According to PBE, a sheet of HfZrP2Cl2 (remark: doubtful) has an electron affinity of 4.6 eV.
According to HSE06, a two-dimensional structure of indium monoselenide (InSe) has an electron affinity of 3.4 eV.
According to PBE, a sheet of ZnO has an electron affinity of 3.6 eV.
According to PBE, a two-dimensional structure of GeBi2Te4 (-0.8% uniaxial strain in its plane, at right angles to a shortest lattice vector) has an electron affinity of 4.2 eV.